Computed values

[GGA-PBEsol] rhombohedral BaMg2Zn2Ge2 [R-3m, No. 166]: density of states within about 0.2 eV of the Fermi level = 0.275 states/eV per atom
[r²SCAN] monoclinic AgAl [C2/m, No. 12], (100) facet, 12.2 Å thick layer: density of states within about 0.2 eV of the Fermi level = 0.362 states/eV per atom